Calculated properties

reaction Ru(hfac)2(CO)2* → Ru(hfac)2(CO)* + CO* on Ru(0001) precovered with 3.8 CO per nm², 1.59 nm² cell, hfac: hexafluoroacetylacetonate
functional: rev-vdW-DF2
remark: this method missed its lab check on clean surfaces' barriers; any barrier to entering the layer is left out
transition-state energy relative to the gas-phase reactant: -2.70 eV